First-principles data

When C<sub>16</sub>H<sub>16</sub>N<sub>6</sub>O<sub>12</sub> [#2] is calculated with r2SCAN+rVV10, the electron density of states mass is 3.7 m_e, the effective density of conduction states at 300 K is 1.8e+20 per cm³, the distance to the next conduction band is 0.28 eV, the hole density of states mass is 24 m_e, the effective density of valence states at 300 K is 3e+21 per cm³ and the distance to the next valence band is 0.00 eV.
When Cs<sub>2</sub>FeSe<sub>2</sub> [#72] is calculated with r2SCAN+rVV10, the electron density of states mass is 1.3 m_e, the effective density of conduction states at 300 K is 3.8e+19 per cm³, the distance to the next conduction band of its spin is 0.06 eV, the distance to the conduction bottom of the other spin is 0.67 eV, the hole mass is 33 m_e and the hole density of states mass is 15 m_e.
We ran r2SCAN+rVV10 on K<sub>6</sub>MnTe<sub>4</sub> [#186] and found that its electron density of states mass is 0.41 m_e, its effective density of conduction states at 300 K is 6.5e+18 per cm³, its distance to the next conduction band of its spin is 0.67 eV, its hole mass is 3.0 m_e, its hole density of states mass is 6.4 m_e and its effective density of valence states at 300 K is 4.1e+20 per cm³.
When K<sub>2</sub>Sc<sub>2</sub>ZrTe<sub>6</sub> [#12] is calculated with r2SCAN+rVV10, the electron density of states mass is 2.2 m_e, the effective density of conduction states at 300 K is 7.9e+19 per cm³, the distance to the next conduction band is 0.07 eV, the hole mass is 0.35 m_e, the hole density of states mass is 0.96 m_e and the effective density of valence states at 300 K is 2.4e+19 per cm³.
When AcVAsO<sub>6</sub> [#149] is calculated with r2SCAN+U, the electron density of states mass is 12 m_e, the effective density of conduction states at 300 K is 1e+21 per cm³, the distance to the next conduction band of its spin is 0.01 eV, the hole mass is 6.1 m_e, the hole density of states mass is 6.0 m_e and the effective density of valence states at 300 K is 3.7e+20 per cm³.
We ran DFT (r2SCAN) on La3CuGeS7 [P63] and found that its electron density of states mass is 1.6 m_e, its effective density of conduction states at 300 K is 5.1e+19 per cm³, its distance to the next conduction band is 0.28 eV, its hole mass is 2.4 m_e, its hole density of states mass is 3.4 m_e and its effective density of valence states at 300 K is 1.6e+20 per cm³.
When CsRbNpBr<sub>6</sub> [#163] is calculated with r2SCAN+rVV10, the electron density of states mass is 19 m_e, the effective density of conduction states at 300 K is 2e+21 per cm³, the distance to the next conduction band of its spin is 0.00 eV, the distance to the conduction bottom of the other spin is 0.58 eV, the hole mass is 8.0 m_e and the hole density of states mass is 6.6 m_e.
When B<sub>4</sub>PoO<sub>8</sub> [#15] is calculated with DFT (r2SCAN), the electron density of states mass is 6.6 m_e, the effective density of conduction states at 300 K is 4.2e+20 per cm³, the distance to the next conduction band is 0.00 eV, the hole mass is 3.3 m_e, the hole density of states mass is 4.2 m_e and the effective density of valence states at 300 K is 2.1e+20 per cm³.
We ran DFT (r2SCAN) on PaIO<sub>6</sub> [#148] and found that its electron density of states mass is 4.2 m_e, its effective density of conduction states at 300 K is 2.1e+20 per cm³, its distance to the next conduction band is 0.52 eV, its hole mass is 2.9 m_e, its hole density of states mass is 6.7 m_e and its effective density of valence states at 300 K is 4.3e+20 per cm³.
We ran DFT (r2SCAN) on RbKRe<sub>2</sub>O<sub>8</sub> [#12] and found that its electron density of states mass is 11 m_e, its effective density of conduction states at 300 K is 9.4e+20 per cm³, its distance to the next conduction band is 0.00 eV, its hole mass is 5.6 m_e, its hole density of states mass is 9.4 m_e and its effective density of valence states at 300 K is 7.2e+20 per cm³.
When Cs2PtCl4 [P4/mmm] is calculated with r2SCAN+rVV10, the electron density of states mass is 2.0 m_e, the effective density of conduction states at 300 K is 7.1e+19 per cm³, the distance to the next conduction band is 2.68 eV, the hole mass is 16 m_e, the hole density of states mass is 17 m_e and the effective density of valence states at 300 K is 1.8e+21 per cm³.
When Mg3PN [Pnma] is calculated with DFT (r2SCAN), the electron density of states mass is 0.35 m_e, the effective density of conduction states at 300 K is 5.3e+18 per cm³, the distance to the next conduction band is 0.06 eV, the hole mass is 0.62 m_e, the hole density of states mass is 0.64 m_e and the effective density of valence states at 300 K is 1.3e+19 per cm³.